optB86b-vdW on r2SCAN geometries predicts that a $\mathrm{Sc_{Si}}$ center in RuSi [Pm$\bar{3}$m] (remark: not checked against measurements) has a solution energy (against bulk Sc and bulk Si) of -1.02 eV.

HSE06 on r2SCAN geometries predicts that an extra Ir atom in ordinary-density amorphous SiO$_2$ built by bond switching (defect charge +2, E$_F$ at mid-gap, mean over cells (lowest-energy site in each)) (remark: not checked against measurements; the glass is a bond-switching model) has a solution energy (against a free Ir atom) of 0.27 eV.

PBEsol on r2SCAN geometries gives an interstitial Ga atom in a-SiO$_2$ with an OH:Si ratio of 1:6 (defect charge +1, E$_F$ at mid-gap, mean over cells (lowest-energy site in each)) (remark: not checked against measurements; the glass is a bond-switching model) a solution energy (against bulk Ga) of 0.62 eV and a solution energy (against a free Ga atom) of -2.45 eV.

DFT-r2SCAN gives Be on P's site in MoP [P-6m2] (remark: not checked against measurements) a solution energy (against bulk Be and bulk P) of 1.68 eV.

RPBE on rescaled r2SCAN geometries gives the bound B–vacancy pair, with the vacancy on the Ti site, in Ti$_5$Si$_3$ [P6$_3$/mcm] (the lowest of the inequivalent Ti sites, B next to 1 Si and 8 Ti, one Si atom moved from its own site to a site of Ti, including the vacancy's formation, B taken from B2H6 with release of H2, removed Ti referred to the pure element) (remark: not checked against measurements; a site further from the vacancy may bind it more) a solution energy (without zero-point energy) of 2.78 eV and a solution energy (with zero-point energy from r2SCAN) of 2.43 eV.

r2SCAN+rVV10 on rescaled r2SCAN geometries gives O trapped at a vacancy of Ti in RuTi [Pm-3m] (O next to 1 Ru and 4 Ti, one Ru atom moved from its own site to a site of Ti, including the vacancy's formation, O taken from H2O with release of H2, removed Ti referred to the pure element) (remark: not checked against measurements) a solution energy (without zero-point energy) of 3.53 eV and a solution energy (with zero-point energy from r2SCAN) of 3.31 eV.

DFT-r2SCAN gives the bound N–vacancy pair, with the vacancy on the Al site, in Ni$_3$Al [Pm$\bar{3}$m] (N coordinated to 5 Ni, one Ni atom shifted from its own site onto the Al sublattice, vacancy formation energy included, N referenced to N$_2$ gas and removed Al to elemental Al) (remark: not checked against measurements; run without spin, though r2SCAN would give the crystal moments) a solution energy (without zero-point energy) of 3.20 eV and a solution energy (with zero-point energy) of 3.24 eV.

DFT-r2SCAN predicts that Mn on Mo's site in MoC [P-6m2] (rich limits set by the pure elements or spontaneous vacancies, ignoring other compounds) (remark: not checked against measurements) has a solution energy (Mo-rich, Mn from bulk Mn) of 1.49 eV and a solution energy (C-rich, Mn from bulk Mn) of 1.06 eV.

DD-PBE0 on r2SCAN geometries predicts that an excess Ir atom in non-crystalline Ga$_2$O$_3$ (defect charge +2, E$_F$ at mid-gap, mean over cells (lowest-energy site in each)) (remark: not checked against measurements; a learned potential made the glass; charge or spin leaves the guest in some cells; an electronic state is unsure; the glass settled further in some cells) has a solution energy (against a free Ir atom) of -5.57 eV.

PBE0-D3(BJ) on r2SCAN+rVV10 geometries gives one NH3 molecule in amorphous GeO2 (at one cell's lowest site, centred 2.49 Å from the nearest atom of the undisturbed glass, closest contact H to O 1.98 Å) (remark: not checked against measurements; a learned potential made the glass) a solution energy (from the free gas, negative if bound) of -1.09 eV.

optB86b-vdW on r2SCAN geometries predicts that a $\mathrm{Hf_{V}}$ center in V$_2$AlC [P6$_3$/mmc] (remark: not checked against measurements) has a solution energy (against bulk Hf and bulk V) of 0.31 eV.

r2SCAN+rVV10 on rescaled r2SCAN geometries predicts that C at a vacancy trap site in Zr [P6$_3$/mmc] (C neighboring 6 Zr, incl. vacancy formation, μ_C from CH$_4$ with H$_2$ as product) (remark: not checked against measurements; a site further from the vacancy may bind it more) has a solution energy (without zero-point energy) of 1.72 eV and a solution energy (with zero-point energy from r2SCAN) of 1.15 eV.

optB86b-vdW on r2SCAN geometries predicts that a $\mathrm{La_{Mo}}$ center in Mo$_3$Al [Pm$\bar{3}$n] (chemical potentials bounded by the elemental phases or spontaneous vacancy formation, competing compounds not considered) (remark: not checked against measurements) has a solution energy (Mo-rich, La from bulk La) of 3.68 eV and a solution energy (Al-rich, La from bulk La) of 3.38 eV.

DFT-r2SCAN predicts that interstitial Cd in Ta2N [P-31m] (remark: not checked against measurements) has a solution energy (against bulk Cd) of 8.93 eV.

HSE06 on r2SCAN geometries gives an excess Ag atom in non-crystalline Ga$_2$O$_3$ (defect charge +1, E$_F$ at mid-gap, mean over cells (lowest-energy site in each)) (remark: not checked against measurements; a learned potential made the glass) a solution energy (against a free Ag atom) of -2.52 eV.

optB86b-vdW on r2SCAN geometries predicts that Bi at the Al position in AuAl₂ [Fm-3m, No. 225] (remark: not checked against measurements) has a solution energy (against bulk Bi and bulk Al) of 1.95 eV.

PBEsol on r2SCAN geometries predicts that a $\mathrm{Sn_{Al}}$ center in Ti$_2$AlC [P6$_3$/mmc] (remark: not checked against measurements) has a solution energy (against bulk Sn and bulk Al) of -0.63 eV.

r2SCAN+rVV10 gives one H2O molecule in In$_2$O$_3$ (amorphous) (energetically preferred site in one glass model, centered 2.03 Å from the nearest atom of the unperturbed network, closest approach H–O at 1.31 Å) (remark: not checked against measurements; a learned potential made the glass; bonds of the glass change; for the intact gas, which may also react with the glass; the energy may include a settling of the glass) a solution energy (from the free gas, negative if bound) of -0.16 eV and a zero-point correction to the solution energy of 0.07 eV.

DFT-r2SCAN predicts that a $\mathrm{La_{Al}}$ center in IrAl [Pm$\bar{3}$m] (remark: not checked against measurements; the ideal crystal is unstable in this method) has a solution energy (against bulk La and bulk Al) of 4.66 eV.

RPBE on r2SCAN geometries gives a $\mathrm{Zn_{W}}$ center in W$_2$C [P$\bar{3}$1m] (remark: not checked against measurements) a solution energy (against bulk Zn and bulk W) of 1.28 eV.

PBEsol on r2SCAN geometries gives Ca on W's site in WC [P-6m2] (rich limits set by the pure elements or spontaneous vacancies, ignoring other compounds) (remark: not checked against measurements; may not be converged with the cell's size) a solution energy (W-rich, Ca from bulk Ca) of 5.81 eV and a solution energy (C-rich, Ca from bulk Ca) of 5.32 eV.

rev-vdW-DF2 on r2SCAN+rVV10 geometries gives one N2 molecule in amorphous Y2O3 (at one cell's lowest site, centred 1.04 Å from the nearest atom of the undisturbed glass, closest contact N to Y 2.46 Å) (remark: not checked against measurements; a learned potential made the glass; bonds of the glass change) a solution energy (from the free gas, negative if bound) of 0.34 eV.

DFT-r2SCAN predicts that a $\mathrm{Os_{i}}$ center in TiSi$_2$ [Fddd] (remark: not checked against measurements) has a solution energy (against bulk Os) of 2.71 eV.

rev-vdW-DF2 on r2SCAN+rVV10 geometries predicts that one H2O molecule in ZnSnO$_3$ (amorphous) (energetically preferred site in one glass model, centered 1.4 Å from the nearest atom of the unperturbed network, closest approach H–O at 1.35 Å) (remark: not checked against measurements; a learned potential made the glass; bonds of the glass change; for the intact gas, which may also react with the glass; the energy may include a settling of the glass) has a solution energy (from the free gas, negative if bound) of -0.17 eV.